{"formula": "gas-phase reaction Bi(NCO)3 → Bi(NCO)2 + NCO", "xc": "CCSD(T)//PBE0-D3(BJ)", "remark": "not checked against measurements", "bond dissociation enthalpy, ΔH_298 [kJ mol⁻¹]": 295.0}
{"formula": "the gas-phase reaction Li(OMe) → Li + OMe", "xc": "ωB97M-V//PBE0-D3(BJ)", "remark": "not checked against measurements", "bond dissociation enthalpy, ΔH_298 [kJ mol⁻¹]": 372.9, "G(products) − G(reactants) at 298 K and 1 bar [kJ mol⁻¹]": 337, "G(products) − G(reactants) at 500 K and 1 bar [kJ mol⁻¹]": 312, "G(products) − G(reactants) at 700 K and 1 bar [kJ mol⁻¹]": 287}